First-principles data

* AgAlTe2 (I-42d), temperature: 300, grain: 50, mass of: Al, mass: 92.3: Boltzmann equation in r2SCAN, with Al's mass set to 92.3 orientationally averaged lattice thermal conductivity κ_lat with boundary scattering in 50 nm grains and the mass of one element changed (r²SCAN-BTE, T = 300 K) 0.81 W/m·K
* ferroelectric LiNbO3 (R3c), temperature: 300, grain: 50, mass of: Li, mass: 1.0: Boltzmann equation in r2SCAN, with Li's mass set to 1 orientationally averaged lattice thermal conductivity κ_lat with boundary scattering in 50 nm grains and the mass of one element changed (r²SCAN-BTE, T = 300 K) 4.53 W/m·K